Computed values

Ti₅Si₃(0001) slab with one I atom substituted at the Si site 5.1 Å below its Si/Ti-terminated surface by rev-vdW-DF2 (remark: run without spin, though it may be magnetic) → height of I above the clean surface's top atoms -5.11 Å, displacement of I from the lattice site 0.08 Å, distance from I to the nearest Ti 2.65 Å, distance from I to the nearest Si 3.11 Å, Bader charge of I -1.16 e, largest displacement of a host atom 0.16 Å